Ti$_{2}$Cu$_{3}$Ag$_{3}$ (space group Pmm2), -1.2% biaxial strain in the (001) plane; DFT-PBEsol; computed bandgap energy: 0.0 eV
AgIrRh$_{4}$Ni$_{2}$Al$_{8}$ (space group Imm2); SOGGA; computed bandgap energy: 0.0 eV